crystal & symmetry & system & functional & remark & result \\
\hline
Rh & Fm-3m & freestanding (110) thin film (t = 0.67 nm), 5-layer slab & r2SCAN & magnetic here, unlike the bulk, perhaps spuriously; functionals differ widely on its moments & maximum atomic magnetic moment 0.71 μ_B; minimum local magnetic moment (negative if antiparallel to the largest) 0.06 μ_B; sum of local magnetic moments per 5-atom cell 2.54 μ_B \\
gaseous Sn(allyl)Me3⁺ & - & doublet, cation of: (allyl)trimethyltin & ωB97X-D3(BJ) & - & lowest Hirshfeld spin population among the CH3 ligands 0.01; highest Hirshfeld spin population among the methyl ligands 0.04 \\
SiH3(NiPr2) adsorbed on β-Si3N4(0001) with 6.0 F and 6.0 NH per nm² & - & coverage 0.67 per nm², intact & ωB97M-V//r2SCAN+rVV10 & not checked against measurements & adsorption energy E_ads (negative = exothermic) -0.63 eV \\
substitutional N at the O site in a-InGaZnO with In:Ga:Zn = 3:1:2 & - & parent site O, CN = 3: Ga (1.80 Å), In (2.07 Å), In (2.24 Å) & r2SCAN & a learned potential made the glass; not checked against measurements, and a related check on crystals missed; one site in one model & reaction energy for filling the oxygen vacancy with ½N2 (charge state 0 → -1, Fermi level at the CBM, negative if favorable) 0.98 eV; reaction energy for filling the oxygen vacancy with ½N2 (charge state +2 → -1, Fermi level at the CBM, negative if favorable) 1.61 eV \\
(2×1) Si(100) with H on every dimer atom, one each & - & etch step (*Si)2(*SiH)SiF + HCl(g) → (*Si)2SiClF + *SiH2 (HCl breaking the Si-Si dimer bond), surface unit cell of 1.18 nm² & transition-state theory on RPBE//r2SCAN+rVV10 & r2SCAN+rVV10 missed its lab check on barriers & log10 of the pseudo-first-order rate constant in s⁻¹ per free site, from the gas at 1 Torr and 25 °C -23.0; log10 of the pseudo-first-order rate constant in s⁻¹ per free site, from the gas at 1 Torr and 250 °C -11.8; log10 of the pseudo-first-order rate constant in s⁻¹ per free site, from the gas at 1 Torr and 600 °C -5.7 \\
amorphous In2O3 & - & In atom (bonded to 5 O at 2.06 to 2.34 Å), defect-free, quenched sample 4 & LAK on r2SCAN geometries & such values missed their lab check, which had only other elements; a learned potential made the glass & ¹¹⁵In NMR quadrupolar coupling parameter C_Q -193 MHz \\
SiH2(NHtBu)2 adsorbed on fluorinated α-Al2O3(0001), with 15.3 bridging F per nm² & - & adsorbed as the whole molecule, 0.73 per square nanometre & rev-vdW-DF2//r2SCAN+rVV10 & not checked against measurements & adsorption energy E_ads (negative = exothermic) -0.47 eV \\
wurtzite-structure GaN with 8.33% of its cation sites occupied by In & - & film orientation (0001), -2% biaxial strain, single quasi-random Ga44In4N48 supercell, mono-domain & r2SCAN & not checked against measurements & elastic stiffness C11 377 GPa; elastic stiffness C12 160 GPa; elastic stiffness C13 105 GPa; elastic stiffness C33 420 GPa; elastic stiffness C44 88 GPa \\
amorphous-phase InGaZnO4 & - & O atom (bonded to 1 In and 2 Ga; 2.32 Å from the defect) at interstitial H (charge +1; as a hydroxyl; nearest metals Ga at 2.4 Å, Zn at 2.5 Å, Zn at 2.7 Å, Zn at 2.8 Å and Ga at 3.0 Å) & r2SCAN & not checked against measurements; a learned potential made the glass; without the cell's charged background, about 0.2 eV higher per unit of positive charge; with the core hole its sign may differ & initial-state O 1s core-level shift (CLS) from the mean O binding energy in the defect-free film 0.30 eV; O 1s binding energy shift in the initial-state approximation, relative to the same atom without the defect 0.17 eV \\
third transition state in the aqueous cleavage of the Si-H bond of Si-H on the dimer of a nine-atom cage cut from Si(100) and capped with H (a cluster model of silicon) by OH⁻ & - & 3 further explicit waters, etchant at 1 mol/L, associative path; at this point: H transfer & ωB97M-V/SMD//B3LYP-D4 & - & intrinsic atomic orbital (IAO) charge on the Si center 0.60 e; intrinsic atomic orbital (IAO) charge of the departing hydrogen -0.42 e \\
diffusion of subsurface C toward the Co/Si-terminated CoSi2(110) surface & - & 1.2 C atoms/nm², from the lowest-energy site at a depth of 2.15–4.3 Å to the lowest-energy site within 2.15 Å below the surface & BEEF-vdW + harmonic transition-state theory on rescaled rev-vdW-DF2 geometries and vibrations & not checked against measurements; metastable, as a structure with a displaced host atom lies lower; a lower route may have been missed; a lower minimum on the inner side makes the barrier from there higher & lg(k/s⁻¹) at 200 °C 8.6; lg(k/s⁻¹) at 300 °C 9.4; lg(k/s⁻¹) at 400 °C 10.0 \\
W(110) (clean surface) & - & tricarbonyl(trimethylenemethane)ruthenium adsorbed, 1.13 nm² surface unit cell & RPBE//r2SCAN+rVV10 & not checked against measurements; the adsorbed molecule has a nearly broken bond & non-dissociative adsorption energy (negative if bound) -2.80 eV \\